Bi4Pd2Ba3 in C2/m, monoclinic
functional: r2SCAN+rVV10
elastic stiffness constant C11: 66.1 GPa
elastic stiffness constant C12: 27.3 GPa
elastic stiffness constant C13: 28.1 GPa
elastic stiffness constant C22: 99.5 GPa
elastic stiffness constant C23: 36.7 GPa
elastic stiffness constant C33: 66.0 GPa

RhNi14Co in Amm2, orthorhombic
functional: r2SCAN
Bader volume averaged over Co sites: 10.2 Å^3
Bader volume averaged over Ni sites: 10.6 Å^3
Bader volume averaged over Rh sites: 14.0 Å^3

AmFr5O6 in C2/m, monoclinic
functional: r2SCAN
spontaneous magnetization: 0.077 T

SnTiSe2 in R-3m, rhombohedral
functional: r2SCAN
interband ε2 at 3 eV: 7.8
interband ε2 at 5 eV: 7.4

ZnCoFe2N in P4/mmm, tetragonal
functional: r2SCAN
product of resistivity and electron mean free path along the least favourable axis: 19.5 ×10⁻¹⁶ Ω m²
current spin polarisation P: 16 %

Fe2Ra2O5 in P4/mmm, tetragonal
functional: r2SCAN+U
convex hull distance ΔE_hull: 45 meV per atom
crystal density: 7.87 g/cm^3
formation energy per atom including spin-orbit coupling: -2.199 eV per atom

Cu3Mg3(AsO4)4 in P21/c
functional: HSE06
calculated Eg (direct): 3.81 eV

AlPtGe in F-43m, cubic
functional: r2SCAN
DOS at the Fermi level (SOC included): 0.32 per eV per atom